compound & space group & theory & result \\
\hline
Al3 Au1 Ti2 & R-3m & r²SCAN & average interband contribution to Im(ε) in the 800–2500 nm range 33 \\
Cs4SrCl6 & R-3c & r²SCAN+rVV10 & me* (DOS) 0.45 mₑ; effective density of states at the conduction band edge at 300 K 7.7e+18 cm^-3; energy difference between the first and second conduction bands 0.61 eV; hole eff. mass 21 mₑ; m*_DOS,h 17 mₑ; valence band effective density of states Nv at 300 K 1.8e+21 cm^-3 \\
Ga3 Mg2 Zn5 & Ibam & r²SCAN & calculated bandgap 0.00 eV \\
MoNiPdPt & P4mm & r²SCAN & spectral extent of optical hyperbolicity 0.00 eV; average interband contribution to Im(ε) in the 800–2500 nm range 63 \\
Nb3WMn4 & Pmmm & r²SCAN & ΔHf 0.08 eV/atom \\
Cd2PdBr8 & C2/m & r²SCAN+rVV10 shifted to the HSE06 gap & calculated onset–gap separation (E_onset − E_gap) 0.11 eV; direct absorption edge (α = 10 μm⁻¹) 1.81 eV; optical absorption coefficient for vertical transitions at a wavelength of 589 nm 65 per μm; ideal PCE at 0.5 μm absorber thickness (direct transitions only) 25.9 % \\
Na1 Np2 Rb3 Se6 & C2/m & r²SCAN+rVV10 & calculated minimum direct energy gap 1.44 eV; calculated fundamental gap including spin–orbit effects 1.12 eV \\
C26H39Cl2N2O4Sc & C2 & r²SCAN+rVV10 & average Bader volume per N atom 13.1 Å³; average Bader volume per H atom 6.5 Å³; average Bader volume per Sc atom 9.5 Å³; average Bader volume per C atom 8.6 Å³; average Bader volume per O atom 13.4 Å³; average Bader volume per Cl atom 34.1 Å³ \\
S1 Te2 Y6 & C2/m & r²SCAN+rVV10 & compression modulus 64 GPa \\
Ca2 In1 P2 Rh5 & P4/mbm & r²SCAN & shear modulus 62.2 GPa; elastic modulus 162 GPa; Poisson's ratio σ 0.30; ρ_calc 7.84 g/cc; K 135 GPa; universal anisotropy index A^U 0.10 \\
C7H7NO6Zn & C2/c & HSE06 & calculated minimum direct energy gap 4.82 eV; calculated fundamental gap including spin–orbit effects 4.79 eV \\
Ba2 Mg1 Pt4 Zn3 & P-4m2 & r²SCAN & spectral extent of optical hyperbolicity 0.00 eV; average interband contribution to Im(ε) in the 800–2500 nm range 35 \\
Gd1 K1 O2 & R-3m & r²SCAN & ΔHf -2.92 eV/atom \\
Co4 Ge6 Mg1 & I-42m & r²SCAN & shear modulus 77.6 GPa; elastic modulus 197 GPa; Poisson's ratio σ 0.27; ρ_calc 7.22 g/cc; K 142 GPa; universal anisotropy index A^U 0.63 \\
MgRuPtAl & F-43m & r²SCAN & first-neighbor distance r(Mg–Pt) 2.64 Å; first-neighbor distance r(Mg–Ru) 2.64 Å; first-neighbor distance r(Ru–Al) 2.64 Å \\
Li4 S8 Sb1 Tb3 & R-3m & r²SCAN shifted to the HSE06 gap & refractive index extrapolated to infinite wavelength 2.56; optical permittivity ε_opt 6.54; refractive index n (λ = 589 nm) 2.76; long-wavelength Δn 0.153; refractive-index anisotropy at 589 nm 0.213; direct absorption edge (α = 1 μm⁻¹) 3.25 eV \\